DFT results

- dissociation of adsorbed SiF2CH3 into adsorbed CH3 and SiF2 on Ni/Si-terminated NiSi(010) (lattice parameters b < a < c): r2SCAN+rVV10//rev-vdW-DF2 (remark: not checked against measurements) ΔrE for separately adsorbed species -0.52 eV
- the reaction CCHCHCHCC* → CCCHCHCC* + H* on Ir(100): rev-vdW-DF2 (remark: not checked against measurements) ΔrE for separately adsorbed species -0.34 eV
- *CH3NH2 → *CH3NH + *H over Pt(111): r2SCAN+rVV10//rev-vdW-DF2 (remark: not checked against measurements) ΔrE for separately adsorbed species 0.44 eV
- adsorbed CH3NCCH → adsorbed CH2NCCH + adsorbed H on θ-CuAl2(101) with Al/Cu termination: RPBE//rev-vdW-DF2 (remark: not checked against measurements) ΔrE for separately adsorbed species 0.48 eV
- SiHN(C(CH3)(NCH3))(CH3)* → Me-amd* + SiH* on the Co(0001) surface, Me-amd: N,N'-dimethylacetamidinate: r2SCAN+rVV10//rev-vdW-DF2 (remark: not checked against measurements) ΔrE for separately adsorbed species -0.02 eV
- surface reaction AlH(CH3)2Cl(ads) + NiCl(ads) → Al(CH3)2Cl(ads) + NiHCl(ads) on Al-terminated NiAl(100): r2SCAN+rVV10//rev-vdW-DF2 (remark: this method puts whole depositions too far uphill; a bond is so stretched that an adsorbate may be little more than its pieces) ΔrE for separately adsorbed species -0.40 eV
- elementary step *Hf(NH2)Br3 → *Hf(HBr)(NH)Br2 on the Hf/N-terminated (100) surface of HfN: r2SCAN+rVV10//rev-vdW-DF2 (remark: this method puts whole depositions too far uphill) ΔrE for separately adsorbed species 3.01 eV
- amorphous ZnSnO3 network, reaction Zn-O + NH3 → Zn-NH2 + H-O of one molecule with one Zn-O bond, one representative bond of length 2.09 Å between the attacked Zn (bound to 4 O) and the departing O (bound to 2 Sn and 1 Zn, at 95° and 140° to the bond): r2SCAN on r2SCAN+rVV10 geometries (remark: the same calculation in r2SCAN+rVV10 missed its lab check on reaction energies; a learned potential made the glass; other bonds change too; the search is unsure in glasses with a metal) net reaction energy E_rxn (reference: molecule in vacuum and empty glass matrix, negative values favorable) 1.17 eV
- surface reaction SiH4_ad → SiH3_ad + H_ad on Si-terminated WSi2(112) (tetragonal phase) in the presence of 18.5 coadsorbed W per nm², A = 1.24 nm²: rev-vdW-DF2 (remark: not checked against measurements; an adsorbed state may be short-lived; it may split as it lands; the layer is metastable) ΔrE for separately adsorbed species -1.10 eV
- reaction AlH(N(CH3)3)* → Al(N(CH3)3)* + H* on Al-terminated D023-ZrAl3(110): RPBE//rev-vdW-DF2 (remark: this method puts whole depositions too far uphill) ΔrE for separately adsorbed species -0.07 eV
- SiClI* → SiI* + Cl* on Co/Si-terminated CoSi2(110): rev-vdW-DF2 (remark: not checked against measurements) ΔrE for separately adsorbed species -0.28 eV
- BH3* → BH2* + H* on Ru(0001) with 3.1 Me-amd per nm², 1.59 nm² cell, Me-amd: N,N'-dimethylacetamidinate: r2SCAN+rVV10//rev-vdW-DF2 (remark: not checked against measurements) ΔrE for separately adsorbed species -0.02 eV
- reaction SiH3CH3* → CH3* + SiH3* on Si-terminated MnP-type RhSi(011) (axes b < a < c) precovered with 8.8 Cl per nm², A = 1.58 nm²: r2SCAN+rVV10//rev-vdW-DF2 (remark: not checked against measurements; a pose with a barely broken bond is lower; an adsorbed state may be short-lived) ΔrE for separately adsorbed species -0.59 eV
- reaction Si2Cl6* → 2 SiCl3* on Si/Ti-terminated C54-TiSi2(131) (axes a < b < c): RPBE//rev-vdW-DF2 (remark: not checked against measurements) ΔrE for separately adsorbed species -2.45 eV
- otherwise adsorbate-free InP(110) surface, reaction Al(CH3)2* → AlCH3* + CH3* (decomposition of an adsorbed fragment; the group's CH3 moves to a surface In atom that is bonded to its site, and its Al atom bonds to a surface P atom that is two bonds from its site) at two bonded surface atoms (In-CH3 and P-Al(CH3)2), surface supercell of 1.47 nm²: ωB97M-V//r2SCAN+rVV10 (remark: not checked against measurements; the initial surface has a lower form; the surface rearranged as it relaxed) reaction energy (ΔE_rxn) 0.34 eV
- β-Si3N4(0001) terminated with 6.0 NH2 and 6.0 NH groups per nm², reaction Ta-N-H* + TiCl4 → Ta-N-TiCl3* + HCl (next cycle's ligand exchange; following N-H* + TaCl5 → N-TaCl4* + HCl and then N-TaCl4* + NH3 → N-TaCl3(NH2)* + HCl and then N-TaCl3(NH2)* + NH3 → N-TaCl2(NH2)2* + HCl and then N-TaCl2(NH2)2* + NH3 → N-TaCl(NH2)3* + HCl and then N-TaCl(NH2)3* + NH3 → N-Ta(NH2)4* + HCl; the grafted Ta is bonded to one NH of the surface), simulation cell of area 1.50 nm²: rev-vdW-DF2//r2SCAN+rVV10 (remark: not checked against measurements) energy of reaction ΔEr (reactants and products both separated) -0.35 eV, E(adsorbed products before desorption) − E(separated reactants) -0.72 eV, gaseous product desorption energy 0.38 eV
- fivefold site of GaF3(01-12), ligand transfer F* + GeCl4 → Cl* + GeFCl3, which hands Cl to a top Ga atom (originally bonded to 5 F), cell area 2.01 nm²: rev-vdW-DF2//r2SCAN+rVV10 (remark: not checked against measurements; the ligand ends on another atom) energy of the separated products relative to the most strongly bound state found 0.98 eV
- Si3H8(ads) → SiH3SiHSiH3(ads) + H(ads) on Mo3Si(110) (Si termination, F precoverage 14.8 nm⁻²), A = 1.35 nm²: r2SCAN+rVV10//rev-vdW-DF2 (remark: not checked against measurements; the surface itself rearranges; the layer rearranges into a lower form than its reference; it may split as it lands; may include a further rebuilding of the surface) ΔrE for separately adsorbed species -0.08 eV
- Ge(111) terminated with one Br per outermost Ge atom, etch step (*Ge)3GeBr + Cl2(g) → (*Ge)2GeBrCl + *GeCl (Cl2 breaking the Ge-Ge back bond), cell area 1.25 nm²: rev-vdW-DF2//r2SCAN+rVV10 (remark: not checked against measurements; an adsorbed atom ends beneath the surface) reaction energy from the separated reactants to the product, at the best site found 0.72 eV
- bond scission of adsorbed CH3CCH2N(CH3)CH3 that gives N(CH3)2* and CH3CCH2* on the Al-terminated (10-11) surface of Ni2Al3: RPBE//rev-vdW-DF2 (remark: not checked against measurements) ΔrE for separately adsorbed species -0.65 eV
- decomposition of adsorbed COOH to adsorbed CO and adsorbed OH on Al/Ru-terminated RuAl(110): optB88-vdW//rev-vdW-DF2 (remark: not checked against measurements) ΔrE for separately adsorbed species -1.35 eV
- α-cristobalite SiO2(101) with 4.9 single silanols per nm², reaction O-Zr(NEtMe)3* + O3 → O-Zr(NEtMe)2(NMeCHMe-OOOH)* (oxidant's insertion; following O-H* + Zr(NEtMe)4 → O-Zr(NEtMe)3* + HNEtMe; the grafted Zr is bonded to one O and one OH of the surface), 1.63 nm² cell: rev-vdW-DF2//r2SCAN+rVV10 (remark: not checked against measurements) reaction energy relative to the separated reactants -2.14 eV
- hydrogen-passivated Si0.5Ge0.5(100)-2×1 surface with a single H bonded to every dimer atom, etch step (*Ge)2(*SiH)Ge• + F2(g) → (*Ge)2(*SiH)GeF + F(g) (the dangling bond taking F from F2), in-plane cell area of 1.22 nm²: r2SCAN+rVV10 (remark: not checked against measurements; one random arrangement of the alloy; other bonds change too) energy of reaction for infinitely separated reactants and products -3.21 eV, ΔE_rxn from isolated reactants to adsorbed products (before desorption) -6.83 eV, desorption energy of the gas-phase product 3.63 eV
- amorphous GeSe2 network, reaction Ge-Se + HF → Ge-F + H-Se of one molecule with one Ge-Se bond, lowest of all such bonds tested: r2SCAN on r2SCAN+rVV10 geometries (remark: the same calculation in r2SCAN+rVV10 missed its lab check on reaction energies; a learned potential made the glass) net reaction energy E_rxn (reference: molecule in vacuum and empty glass matrix, negative values favorable) -0.19 eV